{"compound": "RbI₃", "space_group": "Pnma, no. 62", "system": "(001) surface plane, 14.7 Å slab", "method": "HISS", "computed E_g (direct) [eV]": 3.288}
{"compound": "Cs₂CaClI₃", "space_group": "Immm, no. 71", "system": "(010) surface plane, 9.1 Å slab", "method": "SG4", "computed E_g (direct) [eV]": 3.567}
{"compound": "ZrS₂", "space_group": "R-3m, no. 166", "system": "nanosheet, N = 2 layers", "method": "LDA", "computed E_g (direct) [eV]": 1.517}
{"compound": "SrCaAg₂As₂", "space_group": "P-3m1, no. 164", "method": "HSE06", "computed E_g (direct) [eV]": 0.373, "direction-averaged hole mass m_h (harmonic mean) [m₀]": 0.064}
{"compound": "K₃NbSe₂Te₂", "space_group": "Fmm2, no. 42", "method": "r2SCAN+D3(BJ)", "computed E_g (direct) [eV]": 1.505}
{"compound": "CdS", "space_group": "P4₂/mnm, no. 136", "method": "N12-SX", "computed E_g (direct) [eV]": 2.362, "experimental value": "CdS (P63mc): band gap = 2.4 eV (bulk)"}
{"compound": "BaCaAu2As2", "space_group": "P-3m1", "system": "(11-20) surface, 8.9 Å film", "method": "HSEsol+SOC", "computed E_g (direct) [eV]": 0.253}
{"compound": "Si₂CGe", "space_group": "C2, no. 5", "system": "(100) surface plane, 12.0 Å slab", "method": "HSE06", "computed E_g (direct) [eV]": 0.990}
{"compound": "Ag₃BrI₂", "space_group": "Imm2, no. 44", "system": "(010) surface plane, 13.5 Å slab", "method": "HSEsol", "computed E_g (direct) [eV]": 2.572}
{"compound": "LaOBr", "system": "(101) film, about 14 Å thick", "method": "HSE06", "computed E_g (direct) [eV]": 4.078}
{"compound": "Ca₂ZrO₄", "space_group": "Pbam, no. 55", "system": "(100) surface plane, 8.5 Å slab", "method": "HISS", "computed E_g (direct) [eV]": 4.213}
{"compound": "NaCl-type LiI", "system": "(110) surface plane, 10.5 Å slab", "method": "GW (G0W0 from r2SCAN)", "computed E_g (direct) [eV]": 6.165, "experimental value": "bulk LiI (Fm-3m): band gap = 6.0 eV"}
{"compound": "ordered HfS₁.₅Te₀.₅", "space_group": "C2/m, no. 12", "system": "nanosheet, N = 2 layers", "method": "HISS+SOC", "computed E_g (direct) [eV]": 0.853}
{"compound": "Zr₂NiS₄", "space_group": "Cm, no. 8", "system": "(010) surface plane, 9.1 Å slab", "method": "LDA", "computed E_g (direct) [eV]": 0.232}
{"compound": "BaAgBiS₃", "space_group": "P2₁/m, no. 11", "method": "r2SCAN+D3(BJ)-ATM", "computed E_g (direct) [eV]": 1.478}
{"compound": "NaLiZnSe₂", "space_group": "C2/m, no. 12", "system": "(001) surface plane, 7.9 Å slab", "method": "HISS", "computed E_g (direct) [eV]": 3.133}